Simulation summary

We ran HLE16 on BaZrAs$_{2}$O$_{8}$ (P$\bar{3}$m1, No. 164) and found that its average high-frequency dielectric constant is 2.964, its orientationally averaged refractive index in the long-wavelength limit is 1.722 and its linear birefringence (e-ray index minus o-ray index) is -0.034.
We ran DFT (r2SCAN) on NaSe (P$\bar{1}$, No. 2) (remark: doubtful: two programs disagree under PBEsol) and found that its average high-frequency dielectric constant is 4.825 and its orientationally averaged refractive index in the long-wavelength limit is 2.197.
When RbMgSb (P4/nmm, No. 129) (under 0.5 GPa) is calculated with DFT (PBEsol) (remark: doubtful), the average high-frequency dielectric constant is 7.676 and the orientationally averaged refractive index in the long-wavelength limit is 2.771.
When FrAuS (Cmcm, No. 63) is calculated with DFT (r2SCAN), the average high-frequency dielectric constant is 4.137 and the orientationally averaged refractive index in the long-wavelength limit is 2.034.
We ran DFT (PBEsol) on Sr2CaSnSe4 (P2/m) and found that its average high-frequency dielectric constant is 7.330 and its orientationally averaged refractive index in the long-wavelength limit is 2.707.
We ran DFT (r2SCAN) on CsRbSe$_{2}$ (Pmc2$_{1}$, No. 26) (with the lattice vectors of CsRbTe$_{2}$) and found that its average high-frequency dielectric constant is 3.464 and its orientationally averaged refractive index in the long-wavelength limit is 1.861.
We ran DFT (PBEsol) on Cd$_{2}$HgZn$_{3}$S$_{6}$ (P3m1, No. 156) (remark: doubtful) and found that its average high-frequency dielectric constant is 6.913, its mean κ$_{lat}$ (T = 300 K) is 3.122 W/(m·K), its phonon thermal conductivity perpendicular to the c-axis at 300 K is 3.941 W/(m·K), its c-axis component of the lattice thermal conductivity tensor at 300 K is 1.484 W/(m·K), its average κ$_{L}$ at 300 K (isotopically pure) is 3.208 W/(m·K) and its orientationally averaged refractive index in the long-wavelength limit is 2.629.
When CdMg$_{4}$O$_{5}$ (I$\bar{4}$m2, No. 119) is calculated with DFT (LDA), the average high-frequency dielectric constant is 3.528, the orientationally averaged refractive index in the long-wavelength limit is 1.878 and the linear birefringence (e-ray index minus o-ray index) is -0.022.
When Mg$_{2}$Sn$_{2}$P$_{3}$As (C2, No. 5) is calculated with DFT (PBEsol) (remark: doubtful), the average high-frequency dielectric constant is 10.00 and the orientationally averaged refractive index in the long-wavelength limit is 3.163.
When CsRbInBr$_{5}$ (Pmmm, No. 47) is calculated with DFT (PBEsol), the average high-frequency dielectric constant is 3.148 and the orientationally averaged refractive index in the long-wavelength limit is 1.774.
When Ca2AsF (Pmmn) is calculated with DFT (PBEsol) (remark: doubtful), the average high-frequency dielectric constant is 6.975, the mean κ$_{lat}$ (T = 300 K) is 4.519 W/(m·K), the average κ$_{L}$ at 300 K (isotopically pure) is 4.548 W/(m·K) and the orientationally averaged refractive index in the long-wavelength limit is 2.641.
We ran DFT (r2SCAN) on La$_{4}$Ga$_{4}$O$_{4}$Se$_{3}$S$_{5}$ (Pm, No. 6) and found that its average high-frequency dielectric constant is 6.595 and its orientationally averaged refractive index in the long-wavelength limit is 2.568.
When Pb$_{3}$CdSnTe$_{5}$ (R3m, No. 160) is calculated with DFT (r2SCAN) (remark: doubtful), the average high-frequency dielectric constant is 24.64 and the orientationally averaged refractive index in the long-wavelength limit is 4.964.
We ran r²SCAN+D3(BJ)-ATM on LiNbO3-type MgTiO$_{3}$ (R3c, No. 161) ([11$\bar{2}$0] axis strained uniaxially by -1%) and found that its average high-frequency dielectric constant is 4.691 and its orientationally averaged refractive index in the long-wavelength limit is 2.166. Experiment gives unstrained MgTiO3 (geikielite (hexagonal), R-3) a refractive index of 2.19 (mean index).
When Rb2Mg3GeP4 (C222) is calculated with DFT (PBEsol) (remark: doubtful), the average high-frequency dielectric constant is 6.930 and the orientationally averaged refractive index in the long-wavelength limit is 2.632.
When KNaZnTe$_{2}$ (I$\bar{4}$m2, No. 119) is calculated with r²SCAN+D3(BJ)-ATM, the average high-frequency dielectric constant is 5.699 and the orientationally averaged refractive index in the long-wavelength limit is 2.387.